First-principles data

Formula	Symmetry	Case	Functional	²⁷Al C_Q [MHz]	Spin density integrated over the atom's Voronoi cell [electrons]
AlN	-	complex of substitutional S on the N site and a N-site vacancy, charge +1, spin 1/2, about C1 symmetry, nucleus: Al with 2 N at 1.87 to 1.88 Å and 1 S at 2.27 Å, with the most spin	r2SCAN on HSE06 geometries	9.62	0.207
alpha-Al₂O₃	R3̄c	complex of substitutional C on the O site and substitutional Ga on the Al site, charge +3, spin 1/2, about C1 symmetry, nucleus: Al with 5 O at 1.76 to 2.08 Å and 1 C at 2.16 Å, 2.16 Å from the atom with the most spin	r2SCAN on HSE06 geometries	5.69	0.035